F-substituted GaN(0001) (5.7 N per nm² → 3 F each, F/Ga_top = 3/4), cell area 1.05 nm² / r2SCAN+rVV10 (remark: a rebuilt layer, which a real surface needn't reach; the polar slab has an unscreened field) / highest occupied state of the slab's upper half relative to the vacuum level -8.40 eV / conduction band minimum of the slab's upper half relative to vacuum -5.55 eV